According to DFT-HSE06, Liᵢ in diamond (carbon) (in the lowest form on its migration path) (remark: the same calculation in r2SCAN missed its lab check) has a relaxation volume (charge +1, Fermi level at the valence band top) of 5.3 Å³ and a relaxation volume (charge +1, Fermi level at the conduction band bottom) of 6.1 Å³.
At the transition-state theory on r2SCAN+rVV10 level, the etch step (*Si)3Si• + CHF3(g) → (*Si)3SiF + CHF2(g) (the dangling bond taking F from CHF3) on Si(111), with one F on each top Si atom (1.15 nm² cell) (remark: this method missed its lab check on barriers; semilocal DFT tends to lower or remove radicals' barriers) shows a log10 of the rate of crossing the barrier in s⁻¹ (from the gas at 1 Torr, per free site, 25 °C) of -8.9, a log10 of the rate of crossing the barrier in s⁻¹ (from the gas at 1 Torr, per free site, 250 °C) of -3.8, a log10 of the rate of crossing the barrier in s⁻¹ (from the gas at 1 Torr, per free site, 600 °C) of -0.8, a log10 of the rate constant of crossing the barrier in s⁻¹ (from the adsorbed state, 25 °C) of -1.8 and a log10 of the rate constant of crossing the barrier in s⁻¹ (from the adsorbed state, 250 °C) of 4.5.
At the PBE0-D3(BJ) on r2SCAN+rVV10 geometries level, the reaction Si-O + H2O → Si-OH + H-O of one molecule with one Si-O bond in methylated silica glass (SiCOH) with three Si atoms per methyl group (simulation cell Si₃₀C₁₀O₅₅H₃₀) (at one 1.62 Å bond picked as typical, with the attacked Si bonded to 4 O, and the leaving O to 2 Si at an angle of 132° to the bond) (remark: barely checked against measurements; the glass is a bond-switching model; probably about 0.2 eV too low, to judge by coupled cluster on molecules) shows a transition-state energy (relative to the free gas and the empty glass) of 1.54 eV and an activation barrier (from the molecule's lowest state beside the bond) of 1.97 eV.
At the PBEsol on r2SCAN+rVV10 geometries level, the Pt(111)/w-Zn₀.₆₇Mg₀.₃₃O(0001)/Pt(111) capacitor in short circuit (8 cation planes thick, ordered alloy with zigzag chains of the rarer cation, fcc Pt strained to fit the film, abrupt single-domain model) (remark: the same calculation in HSE06 missed its lab check; a band edge may be pinned at the Fermi level) shows an electron barrier (interface that the polarization points away from) of 0.12 eV, an electron barrier (interface that the polarization points toward) of 0.68 eV, a hole barrier (interface that the polarization points away from) of 1.50 eV and a hole barrier (interface that the polarization points toward) of 0.93 eV.
At the DFT-HSE06 level, wurtzite Ga₀.₇₅Sc₀.₂₅N alloyed with Y at 12.5% of the cation sites (stress-free, one quasi-random Ga30Sc12Y6N48 cell) (remark: not checked against measurements) shows a lattice constant a of 3.366 Å and a lattice constant c of 5.201 Å.
According to DFT-r2SCAN, MgO (space group Fm-3m) (in shear on (111) along [-1-12], other stresses relaxed) (remark: not checked against measurements; approximate; only a few wavevectors were tested) has a true stress at the first instability (by a soft phonon) of 14.2 GPa and an engineering shear strain at the first instability of 15.3 %.
At the ωB97M-V//r2SCAN+rVV10 level, the reaction Li* + F* + CO(g) → Li vacancy + LiF(CO)(g) at a top Li atom (originally bonded to 5 F) on (100) facet of LiF (1.18 nm² cell) (remark: not checked against measurements) shows an overall reaction energy per atom removed of 3.80 eV.
At the r2SCAN+rVV10 level, methanesulfonic acid adsorbed on bare W(110) (1.13 nm² cell) (remark: a lower, reacted state exists) shows a change in the cell's dipole moment on adsorption (positive if its positive end points outward) of 0.18 e Å, a change in work function on adsorption of -0.29 eV, a zero-point correction to the adsorption energy of -0.05 eV and a harmonic entropy of adsorption (250 °C, 1 bar) of -174 J/(mol K).